NaTlGeF<sub>6</sub> [F-43m] by GGA-PBEsol → V/N 16 Å³ per atom